crystal & space group & method & average volume per atom [Å3/atom] \\
\hline
WGeSi & P4/nmm & PET-MAD-S 1.6 (machine-learned potential) & 14.2 \\
MgZrNi2In & Cmmm, no. 65 & DFT-PBEsol & 16.4 \\
WSiC2 & P6_3mc, no. 186 & DFT-PBE & 11.8 \\
CsCl-type IrAl & - & PET-OMAD-S (machine-learned potential) & 13.4 \\
Li2ZnCdAs2 & P-4m2, no. 115 & rev-vdW-DF2 & 19.5 \\
Li4TeSeO8 & Amm2 & SevenNet-0 (machine-learned potential) & 12.0 \\
InAl2N2P & P3m1, no. 156 & PET-MAD-S 1.6 (machine-learned potential) & 15.1 \\
beta-Ge3N4 & P6_3/m, no. 176 & revPBE+D3(BJ) & 12.5 \\